At the DFT (r2SCAN) level, KAlH4 (Pnma) shows a reaction energy for H₂ evolution of 0.50 eV per molecule and a relative mass loss Δm/m0 for the first H₂ release step of 2.16 %. According to DFT (r2SCAN), Li₃Ca₄Al₂H₉ (I4mm) (remark: the crystal is unstable) has a reaction energy for H₂ evolution of -1.57 eV per molecule.